{"formula": "Rb2K3AgP2", "sg": "P63/mmc", "xc": "r²SCAN+rVV10", "in-plane (ab) hole effective mass [m_e]": 2.2, "hole effective mass along c [m_e]": 25}
{"formula": "monoclinic Cs1 Fe1 O5 Pa1", "sg": "C2/c", "xc": "r²SCAN+U", "effective mass of holes at an angle of 6° to [101̄] [m_e]": 2.0, "effective mass of holes in the b direction [m_e]": 2.5, "effective mass of holes at an angle of 5° to [101] [m_e]": 4.3}
{"formula": "NaPbMoF6", "sg": "P-31c", "xc": "r²SCAN+U", "in-plane (ab) hole effective mass [m_e]": 4.2, "hole effective mass along c [m_e]": 2.5}
{"formula": "monoclinic Fe1 Na1 S3 Ti1", "sg": "P2₁/m", "xc": "DFT (r2SCAN)", "effective mass of holes in the b direction [m_e]": 2.2, "hole mass 10° off the a-axis [m_e]": 6.2, "hole effective mass m_h* at 10° from the (001) normal [m_e]": 23}